Simulation summary

Cu2O [Pn-3m], (111) surface, 5.0 Å film by DFT (PBE) → EA 4.4 eV; vs experimental value: Cu2O (cuprite, Pn-3m): electron affinity 3.1 eV (300 K, approximate)
Hg1 S3 Sb1, two-dimensional crystal by HSE06@PBE → EA 4.6 eV
Ag2 Ba1 S2(11$\bar{2}$0) surface [P$\bar{3}$m1, #164], 8.6 Å slab by DFT (PBEsol) → EA 3.0 eV
Hf2 S1 Se1 Te2, two-dimensional crystal by LAK (remark: doubtful) → EA 4.6 eV
silica(100) surface [P2$_1$, #4], 4.4 Å slab by PBE0@PBE → EA 2.1 eV; vs experimental value: SiO2 (amorphous): electron affinity 0.9 eV (300 K, approximate)
Al2 As3 In2 P1(010) surface [Cm, #8], 6.2 Å slab by PBE0@PBE → EA 4.3 eV
C2 Si1(11$\bar{2}$0) surface [P3m1, #156], 5.9 Å slab by DFT (PBEsol) → EA 4.8 eV
cubic lithium sulfide(110) surface, 10.1 Å slab by DFT (PBE) → EA 2.0 eV
Al1 As1 In1 Sb1(11$\bar{2}$0) surface [R3m, #160], 8.6 Å slab by DFT (PBE) → EA 4.0 eV
Pt1 S1 Se1 [P2$_1$/m, #11], two-dimensional crystal, 2-layer-thick film by PBE+D3(BJ) → EA 4.7 eV
Mg4 O5 Zn1(100) surface [C2/m, #12], 17.2 Å slab by DFT (PBE) → EA 4.1 eV
Ge2 S3 Se1, two-dimensional crystal by r2SCAN meta-GGA (remark: doubtful) → EA 5.6 eV
K4NaCl5 [C2/m], (100) surface, 6.4 Å film by DFT (PBE) → EA 2.0 eV
zirconium titanate(100) surface [I$\bar{4}$m2, #119], 7.8 Å slab by r2SCAN meta-GGA → EA 3.6 eV
B1 Cu2 Ga1 S4(100) surface [I$\bar{4}$, #82], 10.2 Å slab by DFT (PBEsol) → EA 4.5 eV
lithium magnesium nitride(101) surface [P4$_2$/mmc, #131], 5.8 Å slab by HSE06@PBE → EA 2.0 eV